{"formula": "Y2Ni2In", "sg": "Immm", "xc": "r²SCAN", "remark": "without LO-TO splitting", "maximum zone-center phonon frequency (no LO-TO splitting) [cm-1]": 205}
{"formula": "ruthenium (Ru)", "case": "uniaxial ε_[11-20] = +3%, ε⊥ = 0", "xc": "EAM (force field)", "remark": "without LO-TO splitting", "maximum zone-center phonon frequency (no LO-TO splitting) [cm-1]": 331}
{"formula": "PdAgO2", "sg": "#47", "xc": "GGA-PBEsol", "remark": "without LO-TO splitting", "maximum zone-center phonon frequency (no LO-TO splitting) [cm-1]": 544}
{"formula": "magnesium antimonate (MgSb2O6)", "sg": "#12", "xc": "SevenNet-l3i5 (machine-learned potential)", "remark": "without LO-TO splitting", "maximum zone-center phonon frequency (no LO-TO splitting) [cm-1]": 744}
{"formula": "CuGaSnSe4", "sg": "#82", "case": "cell parameters taken from CuAlSnSe4", "xc": "r²SCAN", "remark": "without LO-TO splitting", "maximum zone-center phonon frequency (no LO-TO splitting) [cm-1]": 241}
{"formula": "BaAu4ZnIn", "sg": "#119", "xc": "GGA-PBEsol", "remark": "without LO-TO splitting", "maximum zone-center phonon frequency (no LO-TO splitting) [cm-1]": 182}
{"formula": "CaPd2AgZn2", "sg": "#164", "xc": "BEEF-vdW", "remark": "without LO-TO splitting", "maximum zone-center phonon frequency (no LO-TO splitting) [cm-1]": 180}
{"formula": "HfTiN2O", "sg": "#107", "case": "(110)-plane biaxial strain: -0.8%", "xc": "BLYP+U", "remark": "without LO-TO splitting", "maximum zone-center phonon frequency (no LO-TO splitting) [cm-1]": 782}
{"formula": "Li3AuCl4", "sg": "#160", "xc": "LDA", "remark": "without LO-TO splitting", "maximum zone-center phonon frequency (no LO-TO splitting) [cm-1]": 471}
{"formula": "NaLi2MoF6", "sg": "#148", "case": "uniaxial ε_[0001] = +3%, ε⊥ = 0", "xc": "LC-ωPBE", "remark": "without LO-TO splitting", "maximum zone-center phonon frequency (no LO-TO splitting) [cm-1]": 523}
{"formula": "CuNi5B6", "sg": "#8", "xc": "GGA-PBEsol", "remark": "without LO-TO splitting", "maximum zone-center phonon frequency (no LO-TO splitting) [cm-1]": 785}
{"formula": "Li4Cl3Br", "sg": "#221", "case": "(001)-plane biaxial strain: +1.2%", "xc": "PET-OMat-S (machine-learned potential)", "remark": "without LO-TO splitting", "maximum zone-center phonon frequency (no LO-TO splitting) [cm-1]": 296}
{"formula": "In3GaPSb3", "sg": "R3m", "xc": "GGA-PBEsol", "remark": "without LO-TO splitting", "maximum zone-center phonon frequency (no LO-TO splitting) [cm-1]": 296}
{"formula": "Sn2Pb3Si3", "sg": "#35", "case": "(001)-plane biaxial strain: -1%", "xc": "PET-MAD-S 1.6 (machine-learned potential)", "remark": "without LO-TO splitting", "maximum zone-center phonon frequency (no LO-TO splitting) [cm-1]": 402}
{"formula": "Hf2PtNiGe2", "sg": "#115", "xc": "GGA-PBEsol", "remark": "without LO-TO splitting", "maximum zone-center phonon frequency (no LO-TO splitting) [cm-1]": 242}
{"formula": "Cd4SSe3", "sg": "#160", "case": "(0001)-plane biaxial strain: +2%, cell clamped out of plane", "xc": "Stillinger-Weber (force field)", "remark": "without LO-TO splitting", "maximum zone-center phonon frequency (no LO-TO splitting) [cm-1]": 346}
{"formula": "layered perovskite K2SrTa2O7", "case": "at 3 GPa", "xc": "r²SCAN", "remark": "without LO-TO splitting", "maximum zone-center phonon frequency (no LO-TO splitting) [cm-1]": 825}
{"formula": "CdZn4Se4Te", "sg": "#160", "case": "(11-20)-plane biaxial strain: +1.6%, cell clamped out of plane", "xc": "Stillinger-Weber (force field)", "remark": "without LO-TO splitting", "maximum zone-center phonon frequency (no LO-TO splitting) [cm-1]": 317}
{"formula": "Sc4TiO4", "sg": "#87", "xc": "MACE-MPA-0 (machine-learned potential)", "remark": "without LO-TO splitting", "maximum zone-center phonon frequency (no LO-TO splitting) [cm-1]": 396}
{"formula": "InGaBAlP4", "sg": "#6", "case": "-2.4% uniaxial deformation along [001]", "xc": "HSE06", "remark": "without LO-TO splitting", "maximum zone-center phonon frequency (no LO-TO splitting) [cm-1]": 663}
{"formula": "Li2TaBiO6", "sg": "#146", "case": "(0001)-plane biaxial strain: +1%", "xc": "GGA-PBEsol", "remark": "without LO-TO splitting", "maximum zone-center phonon frequency (no LO-TO splitting) [cm-1]": 764}
{"formula": "CsLiTeCl6", "sg": "#149", "case": "at 8 GPa", "xc": "GGA-PBEsol", "remark": "without LO-TO splitting", "maximum zone-center phonon frequency (no LO-TO splitting) [cm-1]": 399}
{"formula": "CoNiZn2", "sg": "#123", "xc": "PET-OMat-S (machine-learned potential)", "remark": "without LO-TO splitting", "maximum zone-center phonon frequency (no LO-TO splitting) [cm-1]": 259}
{"formula": "Mg2CdZn2O5", "sg": "#119", "xc": "GGA-PBEsol", "remark": "without LO-TO splitting", "maximum zone-center phonon frequency (no LO-TO splitting) [cm-1]": 609}